DFT results

We ran r²SCAN+rVV10 on the reaction Sr-O + H2 → Sr-H + H-O of one molecule with one Sr-O bond in SrTiO3 glass (at one 2.55 Å bond picked for a low transition state, with the attacked Sr bonded to 8 O, and the leaving O to 2 Ti and 2 Sr at angles of 99°, 118° and 155° to the bond, before the molecule comes) (remark: a learned potential made the glass) and found that its QTAIM charge of the attacked Sr center is 1.65 e and its Bader effective charge of the departing O atom is -1.32 e.